Calculated properties

## zinc-blende GaAs in F-43m, Sn on Ga's site next to interstitial H, charge +1, spin 1/2, about C3v symmetry, nucleus: As with 1 H at 1.56 Å, 3 Ga at 2.48 Å and 1 Sn at 2.95 Å, 2.95 Å from the atom with the most spin
DD-PBE0 on HSE06 geometries results
remark: this charge is never the stable one
quadrupole coupling eQVzz/h of ⁷⁵As: 73.4 MHz
net spin on the atom (in its Voronoi cell): 0.046 electrons